Simulation summary

compound, system, theory, remark, result
polar o-phase (Pca21) Hf₀.₅Zr₀.₅O₂ (001) film with 6 layers of metal ions and vacuum on both sides, "polar along c, Hf and Zr alternating plane by plane, 1×2 supercell, 2 OH⁻ added to the positive end and 2 H⁺ added to the negative end of the polarization, 2 Lu replacing Hf and 1 missing O per 53 Å² cell, dopants placed in the outermost cation layer at the positive end", r2SCAN+rVV10, this method missed its lab check; includes a lasting rearrangement of the host; includes a rearrangement of a face with the dopants in the middle, segregation energy from the film's middle (negative if favorable) -0.052 eV per Lu
"atomic N/GaSb(110), clean surface", 0.63 adsorbates per nm², HSE06-D3//r2SCAN+rVV10, the same calculation in r2SCAN+rVV10 missed its lab check; a bond of the surface opens, adsorption energy (negative if bound) -3.25 eV; adsorption energy (against half a free N2 molecule) 1.66 eV
cassiterite (SnO₂), "Al-Al pair (Al_Sn–Al_Sn), charge-state-specific ground-state geometry", HSE06, the supercell may bias an open shell's anisotropy; not checked against measurements, "change in formation energy at a hydrostatic volume change of -1.5% (charge -1, Fermi level at the valence band top) -282 meV; change in formation energy at a hydrostatic volume change of +1.5% (charge -1, Fermi level at the valence band top) 259 meV; change in formation energy at -2% biaxial strain in the (001) plane (charge -1, Fermi level at the valence band top) -351 meV; change in formation energy at +2% biaxial strain in the (001) plane (charge -1, Fermi level at the valence band top) 226 meV; change in formation energy at -1% strain under uniaxial stress along [100] in the most favourable orientation (charge -1, Fermi level at the valence band top) -29 meV; change in formation energy at +1% strain under uniaxial stress along [100] in the most favourable orientation (charge -1, Fermi level at the valence band top) 33 meV"
"ordinary bond between two As atoms in the near-interface region of Al₂O₃ on (001)-oriented, As-terminated GaAs", "1.5 Å into the GaAs from interface 2, the lower As-terminated (001) face of GaAs against Al2O3, total charge 0, reaction: As-As + H2O → As-OH + H-As", RPBE, one path at one site in one model; may include a change elsewhere in the stack; not checked against measurements, energy of the initial state relative to the neutral site alone and H2O in the gas -0.34 eV; energy of the final state relative to the neutral site alone and H2O in the gas 0.79 eV